* BaZrxTi1−xO3 (x = 0.095) (space group Pm-3m), chemically disordered alloy: r²SCAN (remark: The cell didn't keep the structure that is given, since the atoms of one kind of site moved 0.13 Å together, so its values are those of a distorted form) mixing energy -6.3 meV/atom, interaction parameter -0.368 eV per shared site, density 5.97 g/cm³, volume above Vegard's law 2.0 %
* LuNixCo1−xO3 (x = 0.75) (space group Pnma), chemically disordered alloy: r2SCAN+U mixing energy 6.1 meV/atom, interaction parameter 0.163 eV per shared site, net spin moment 0.15 μB/atom, density 9.14 g/cm³, volume above Vegard's law 0.4 %